First-principles data

crystal	space group	case	theory	remark	result	observed
tetragonal SrC2	I4/mmm	(110) surface, 11.6 Å film	HSE06@PBE	-	ionisation energy 5.5 eV	-
scandium indium nitride (Sc₃InN₄)	No. 139	(100) surface plane, thickness t = 9.0 Å	PBEsol	-	surface energy per unit area 1.2 J/m²	-
Th	No. 225	(110) surface plane, thickness t = 5.3 Å	PET-OMat-S (machine-learned potential)	-	surface energy per unit area 1.1 J/m²	-
iron cobalt oxide (Fe₂CoO₃)	No. 139	-	PBEsol	-	average volume per atom 9 Å³ per atom	-
CGeSi₃Sn	No. 1	-	PBEsol	-	calculated VBM–CBM gap 0.2 eV	-
D0a AlCu₃	-	(001) surface plane, thickness t = 13.7 Å	PET-MAD-S 1.6 (machine-learned potential)	-	surface energy per unit area 1.7 J/m²	-
tantalum oxide (Ta₂O₅)	No. 12	neutral O vacancy (site 2 of 3), 28-atom supercell, O-rich conditions	PBEsol	doubtful: it includes the strain energy of another functional's geometry	formation energy E_f 6.6 eV	-
O₂Si	No. 155	Bi on the Si site, on 1 of 9 sublattice sites	PBE	-	total magnetic moment per cell 1 μB; maximum site-projected spin moment 0.176 μB	-
AsNa₃Se₃	No. 198	I on the Se site, on 1 of 12 sublattice sites	LDA	-	total magnetic moment per cell 1 μB; maximum site-projected spin moment 0.237 μB	-
gallium aluminum phosphide (GaAlP₂)	No. 160	(11-20) surface plane, thickness t = 7.8 Å	PBE+D3	-	ionisation energy 5.6 eV	-
SnGeSb2SeTe4	Cm	-	PET-OMat-S (machine-learned potential)	-	heat of formation -0.1 eV per atom	-
Au	-	(311) surface plane, thickness t = 6.2 Å	PBEsol	-	surface energy per unit area 1.2 J/m²	Au (fcc, Fm-3m): mean surface energy 1.4 J/m² (solid surface tension)